Simulation summary

| compound | case | method | remark | result |
|---|---|---|---|---|
| vacuum-separated Hf<sub>0.5</sub>Zr<sub>0.5</sub>O<sub>2</sub> (100) slab containing 6 cation planes and constructed from the non-centrosymmetric orthorhombic structure (space group Pca2_1) | polar axis: c, ordering: alternate Hf and Zr planes, adsorbate loading per face: 1 H<sub>2</sub>O per 26 Å² | r2SCAN+rVV10 | not checked against measurements | average Bader charge per cation in cation layer 1 from the P+ surface 2.65 e; average Bader charge per cation in cation layer 2 from the P+ surface 2.67 e; average Bader charge per cation in cation layer 3 from the P+ surface 2.67 e; average Bader charge per cation in cation layer 4 from the P+ surface 2.67 e; average Bader charge per cation in cation layer 5 from the P+ surface 2.67 e; average Bader charge per cation in cation layer 6 from the P+ surface 2.65 e |
| hydrogen diffusion from below toward the Cu(111) surface | 15.8 at./nm² of adsorbed H (8 per simulation cell), weakest-bound atom migrating from the deeper (2.15–4.3 Å) to the shallower (≤ 2.15 Å) subsurface region, most stable site in each, others as surface spectators | r2SCAN+rVV10 on rescaled rev-vdW-DF2 geometries | not checked against measurements; the saddle leads to a state with another adatom moved | overall ΔE‡ (no ZPE correction) 0.20 eV |
| the transition state of the gas-phase reaction Si(CH3)2(N(CH3)2)2 + SiF(OH)(OSiH3)2 → Si(CH3)2(N(CH3)2)(OSiF(OSiH3)2) + HN(CH3)2 | singlet path; second reactant: a molecular model of a silanol beside a fluoride; surface modeled: silica | ωB97X-D3(BJ) | - | interatomic distance R(Si-N) of the cleaving bond 1.92 Å; Si-N Mayer bond order (breaking bond) 0.71; interatomic distance R(H-O) of the cleaving bond 1.77 Å; H-O Mayer bond order (breaking bond) 0.08; length of the developing silicon–oxygen bond 2.30 Å; Si–O Mayer bond order (forming bond) 0.29 |
| H/Si(110) surface, H-covered everywhere but the reaction site | reaction SiH4(g) → SiH3* + H* (dissociative adsorption) at two bonded surface atoms (bare Ge and bare Ge), 1.25 nm² surface cell | r2SCAN+rVV10 | this method missed its lab check on barriers | activation energy from the adsorbed state 0.67 eV; apparent barrier referenced to separated reactants 0.36 eV; reverse barrier height E<sub>b</sub>,rev 2.10 eV; energetic span of the reaction path (largest rise from any state to a later one) 0.67 eV |
| amorphous In-Zn oxide (In:Zn = 1:5) | O atom (bonded to 4 Zn; 3.34 Å from the defect) at interstitial H (charge -1; as H on metal; nearest metals Zn at 1.6 Å, Zn at 1.7 Å, Zn at 2.7 Å, Zn at 2.8 Å and In at 2.8 Å) | r2SCAN | not checked against measurements; a learned potential made the glass; usually not the lowest form at this charge; without the cell's charged background, about 0.2 eV higher per unit of positive charge; with the core hole its sign may differ | initial-state O 1s core-level shift (CLS) from the mean O binding energy in the defect-free film -0.07 eV; change in the atom's initial-state O 1s binding energy on introducing the defect -0.17 eV |
| non-crystalline InGaZnO<sub>4</sub> | O atom (of those within 4 Å) whose 1s level changes most at an O vacancy holding one H (charge +1) | HSE06 ΔSCF on r2SCAN geometries | not checked against measurements; a learned potential made the glass; without the cell's charged background, about 0.2 eV higher per unit of positive charge; some sites aren't minima in HSE06; some sites include a lasting rearrangement of the glass | mean O 1s binding-energy shift of the 3 sites coordinated by 2 In and 2 Zn, referenced to the mean for O in the defect-free film -0.05 eV; mean O 1s binding-energy shift of the 4 sites coordinated by 3 In and 1 Zn, referenced to the mean for O in the defect-free film -0.04 eV; mean O 1s binding-energy shift of the 5 sites coordinated by 1 In and 2 Ga, referenced to the mean for O in the defect-free film 0.49 eV; average O 1s binding energy shift of the 3 O atoms coordinated by 1 In, 2 Ga and 1 Zn, with respect to the O average in the defect-free film 0.81 eV; average O 1s binding energy shift of the 4 O atoms coordinated by 1 In, 1 Ga and 1 Zn, with respect to the O average in the defect-free film 0.07 eV; average O 1s binding energy shift of the 4 O atoms coordinated by 1 In, 1 Ga and 2 Zn, with respect to the O average in the defect-free film 0.50 eV |
| H/Si(111) surface, H-covered everywhere but the reaction site | reaction SiH2Cl2(g) → SiHCl2* + H* (dissociative adsorption) at two neighbouring top atoms (bare Si and bare Si), 1.15 nm² surface cell | r2SCAN+rVV10 | not checked against measurements | adsorption energy prior to reaction, negative for binding -0.31 eV; reaction energy relative to the separated reactants -2.55 eV |
| NO on Al-terminated Al<sub>3</sub>Ti(110) | - | RPBE//rev-vdW-DF2 | the same calculation in rev-vdW-DF2 missed its lab check on binding energies | ΔG<sub>ads</sub> (harmonic approximation, 200 °C, 10 Pa) -0.76 eV; ΔG<sub>ads</sub> (harmonic approximation, 300 °C, 10 Pa) -0.50 eV; ΔG<sub>ads</sub> (harmonic approximation, 400 °C, 10 Pa) -0.24 eV |
| gas-phase EI fragmentation GaFCl<sub>2</sub> + e⁻ → [GaCl<sub>2</sub>]⁺ + F + 2e⁻ | - | PBE0-D3(BJ)//ωB97X-D3(BJ) | not checked against measurements | thermodynamic threshold (T = 0 K) 13.17 eV |
| the gas-phase reaction SiH3(SH) → SiH3 + SH | - | PBE0-D3(BJ) | - | d(Si-S) to the leaving ligand in the reactant 2.139 Å; cumulative Wiberg-Mayer bond order of the leaving ligand to the remaining fragment 1.00; relaxed force constant of the breaking bond 243 N/m; net Bader charge on the leaving group in the reactant -0.69 e; vertical bond dissociation energy, electronic energy only 372 kJ mol⁻¹ |
| gaseous PO⁻ | triplet, anion of: phosphorus monoxide | ωB97X-D3(BJ) | - | vibrational zero-point energy 0.067 eV; ω<sub>e</sub> 1083 1/cm |
| InF<sub>3</sub> (01-12) surface | reaction In* + 3 F* + 2 SiBr4(g) → In vacancy + InFBr2(g) + 2 SiFBr3(g) at a top In atom (originally bonded to 6 F), 1.17 nm² surface cell | r2SCAN+rVV10 | this method missed its lab check on which materials etch | overall energy of reaction per atom etched 2.26 eV |
| an isolated pair of neutral Na and Te atoms | lowest electronic state found, classical scattering by the repulsive part of the potential, by centre-of-mass energy | scalar-relativistic MP2 | not checked against measurements; the basis may hold a barely bound electron too tightly | momentum-transfer cross section at 3000 eV 0.515 Å² |
| a free-standing (210) film of 16 cation layers cut from rock salt (Fm-3m) MgO | 2×1 cell, with 2 H2O taken up on each face per 39 Å² cell | r2SCAN+rVV10 | not checked against measurements | cation layer 1–2 spacing (surface layer = 1, avg. of both sides) 0.713 Å; cation layer 2–3 spacing (surface layer = 1, avg. of both sides) 1.076 Å; cation layer 3–4 spacing (surface layer = 1, avg. of both sides) 0.920 Å; cation layer 4–5 spacing (surface layer = 1, avg. of both sides) 0.925 Å; cation layer 5–6 spacing (surface layer = 1, avg. of both sides) 0.938 Å; cation layer 6–7 spacing (surface layer = 1, avg. of both sides) 0.943 Å |
| reaction H<sub>3</sub>PO<sub>4</sub> + SiH(OH)(SiH<sub>3</sub>)<sub>2</sub> → P(O)(OH)<sub>2</sub>(OSiH(OH)(SiH<sub>3</sub>)) + SiH<sub>4</sub> in aqueous solution | undissociated species, c = 1 mol/L, pure H2O as implicit solvent only | ωB97M-V/SMD//B3LYP-D4 | checked against only a few measurements | reaction Gibbs energy Δ<sub>r</sub>G at 25 °C -105.8 kJ mol⁻¹; change in electronic energy on reaction -111.6 kJ mol⁻¹ |
| amorphous SiO<sub>2</sub> with 4.1 OH per 100 Å² of surface | (1,3-cyclohexadiene)(p-cymene)ruthenium adsorbed on a full inhibitor layer of bis(dimethylamino)dimethylsilane (bound by SiMe2(NMe2)2 + H* → SiC4H12N* + C2H7N; 2.1 per nm²), less one molecule per cell,, 1.45 nm² supercell | rev-vdW-DF2//r2SCAN+rVV10 | not checked against measurements; one patch of a glass that a learned potential made; the reference layer relaxed to a lower form; the slab has a lower form | molecular ΔE<sub>ads</sub> (negative for binding) -0.85 eV |
| amorphous HfO<sub>2</sub> sandwiched between TiN(001) electrodes with 5.2 additional O atoms/nm² | Hf atom (bonded to 6 O at 1.95 to 2.20 Å; bonded to the added O; 3.9 Å into the amorphous HfO2 from the electrode's outer plane) at interstitial O (4.3 Å into the amorphous HfO2 from the electrode's outer plane) in a stack | LAK ΔSCF on r2SCAN geometries | atoms' shifts narrowly missed their lab check; one small model of the interface; the stack has a lower, rebuilt form; includes a wider rearrangement of the stack; atoms move off their sites; the oxide's binding energies are probably too high | Hf 4f binding energy relative to gas-phase HfF<sub>4</sub> (solid referenced to the Fermi level, gas to the vacuum level) -8.92 eV |
| cubic In<sub>2</sub>O<sub>3</sub> | arsenic on the oxygen site (As<sub>O</sub>), charge +1, atom: O with 1 As at 1.88 Å and 2 In at 2.20 to 2.21 Å, 1.9 Å from the defect | r2SCAN | - | ground-state Bader charge of O -1.22 e; defect-induced change in the Bader charge on oxygen 0.07 e |
| cyclo[CCCHCHCH]* → CHCHCHCC* on Al-terminated RuAl(100) | - | rev-vdW-DF2 | not checked against measurements | ΔE<sub>r</sub> (each adsorbed species calculated separately) 1.35 eV |
| protolytic ligand substitution of WCl<sub>5</sub>(g) with (CH<sub>3</sub>)<sub>3</sub>CNH<sub>2</sub>(g) that produces W((CH<sub>3</sub>)<sub>3</sub>CNH)Cl<sub>4</sub>(g) and releases HCl(g) | - | PBE0-D3(BJ)//ωB97X-D3(BJ) | the same calculation in ωB97M-V missed its lab check on activation energies; strong spin-orbit coupling is left out | 298 K activation enthalpy for the doublet channel measured from the separated-reactant asymptote 4.0 kJ mol⁻¹ |
| reaction Mo(CH3C(CH2)(CH3)N)((CH3)3CN)* → Mo((CH3)3CN)* + CH3C(CH2)(CH3)N* on Si-terminated tetragonal MoSi2(112) | - | optB88-vdW//rev-vdW-DF2 | this method puts whole depositions too far uphill; the surface itself rearranges | ΔE<sub>r</sub> (each adsorbed species calculated separately) -0.01 eV |
| appearance of I⁺ from gaseous GeI<sub>3</sub> under electron impact (co-products: GeI<sub>2</sub> + 2 e⁻) | - | r2SCAN-D4//ωB97X-D3(BJ) | not checked against measurements | thermodynamic threshold (T = 0 K) 11.62 eV |
| an isolated pair of neutral Na and Co atoms | lowest electronic state found, head-on collision, by centre-of-mass energy | scalar-relativistic ωB97M-V | not checked against measurements | distance of closest approach at 1000 eV 0.4176 Å; distance of closest approach at 3000 eV 0.2738 Å |
| SiO<sub>2</sub> on (001) silicon | Si dangling bond (backed by three Si, a model of the Pb1 centre) near the interface, 0.6 Å into the Si from interface 2, total charge 0, reaction: Si-H + H2O → Si-OH + H2 | HSE06 | one path at one site in one model; the products have a lower arrangement; not checked against measurements | FS energy vs. lone neutral passivated center and H<sub>2</sub>O(g) 0.14 eV |